Simulation summary

Task: estimate the r2SCAN result for an O atom (bonded to 2 In, 1 Ga and 1 Zn; 3.09 Å from the defect) at an O vacancy holding two H (charge 0; as two H on metals; the missing O was bonded to 1 In, 1 Ga and 1 Zn; nearest metals Zn at 2.1 Å, Ga at 2.2 Å, In at 2.6 Å, Ga at 2.8 Å and Zn at 3.1 Å) in amorphous In-Ga-Zn-O (In:Ga:Zn = 1:4:1) (remark: not checked against measurements; a learned potential made the glass; with the core hole its sign may differ).
Answer: initial-state O 1s core-level binding energy shift relative to the O average in the defect-free film -0.05 eV and O 1s BE shift (initial state only, same atom, defective minus pristine) -0.08 eV

Q: What does r²SCAN+rVV10 give for a single Zn adatom on bare TiC(100) (unreacted with the surface) (remark: this method missed its lab check)?
A: The E<sub>bind</sub> vs. free atom (> 0 if bound) is 0.42 eV.

Q: What does r2SCAN give for F on O's site next to Si on Ge's site in alpha-quartz GeO2 (P3121) (charge +1, C1 symmetry, local vibrational mode: the 9th highest of 9, in a phonon gap) (remark: may lie within the host's longitudinal optical band)?
A: The fraction of the mode's kinetic energy on an O atom 1.62 Å from the defect's Si (largest fraction among 3 such atoms) is 0.21, the fraction of the mode's kinetic energy localized on the defect's F atom is 0.12, the fraction of the mode's kinetic energy localized on the defect's Si atom is 0.09, the fraction of the mode's kinetic energy on a nearby Ge atom (largest contribution among 3 such atoms) is 0.07, the fractional contribution to the mode's kinetic energy from the 2nd largest contributor of 3 oxygen atoms 1.62 Å from the defect's silicon is 0.05 and the mode kinetic energy fraction on the 2nd-largest contributor of 3 nearby Ge atoms is 0.04.

Task: estimate the G0W0@ωB97X-D3(BJ)//ωB97X-D3(BJ) result for gaseous SiH(NsBu2) (name: (di-sec-butylamido)hydridosilicon).
Answer: ionization energy of occupied level 1, counted from the highest, degenerate levels grouped 8.4 eV, ionization energy of occupied level 2, counted from the highest, degenerate levels grouped 9.1 eV, ionization energy of occupied level 3, counted from the highest, degenerate levels grouped 11.1 eV, ionization energy of occupied level 4, counted from the highest, degenerate levels grouped 11.8 eV, ionization energy of occupied level 5, counted from the highest, degenerate levels grouped 12.3 eV and ionization energy of occupied level 6, counted from the highest, degenerate levels grouped 12.8 eV

Q: What does TASK on r²SCAN geometries give for wurtzite CdSe (P63mc) with an I-for-Se substitution level of 1.39%, 2.4×10²⁰ per cm³ (periodically arranged neutral impurities, cell dimensions from r2SCAN+rVV10 for the undoped crystal, no spin-orbit interaction) (remark: not checked against measurements)?
A: The doping-induced valence band edge shift (aligned at the host cores) is -0.016 eV, the VBM spectral weight is 99 %, the I-projected weight of the valence-band edge is 0.2 %, the shift of the conduction band minimum on doping, referenced to the host atomic cores is -0.026 eV, the band-unfolding weight of the CBM state is 99 % and the I-projected weight of the conduction-band edge is 0.4 %.

Task: estimate the r2SCAN result for a Ge vacancy near the interface of SiO2 on Si0.75Ge0.25(110) strained to Si (2.9 Å into the Si0.75Ge0.25 from interface 1, at a site bonded to 1 Ge + 3 Si) (remark: one site in one model; a nearby site is lower; a lower state of another sort isn't counted; not converged with the cell's size; the same calculation in HSE06 missed its lab check).
Answer: U_eff (q = 0) 0.56 eV

Q: What does r²SCAN+rVV10 give for the reaction Si-O + H2 → Si-H + H-O of one molecule with one Si-O bond in amorphous Si<sub>44</sub>O<sub>66</sub> (SiOₓ, x = 1.5) (at one 1.65 Å bond picked for a low product, with the attacked Si bonded to 2 O and 2 Si, and the leaving O to 2 Si at an angle of 153° to the bond, in the product) (remark: the glass is a bond-switching model)?
A: The atoms-in-molecules (AIM) charge on the Si undergoing attack is 1.65 e, the net atomic charge of the leaving O from Bader analysis is -1.46 e, the atoms-in-molecules (AIM) net charge of the molecule's attacking hydrogen is -0.63 e and the Bader charge on the transferred H atom is 0.65 e.

Q: What does RPBE//rev-vdW-DF2 give for PH<sub>2</sub>(ads) → PH(ads) + H(ads) on Al/Cu-terminated η2-CuAl(001) in the b < c < a axis setting?
A: The activation barrier relative to the adsorbed reactant is 1.02 eV.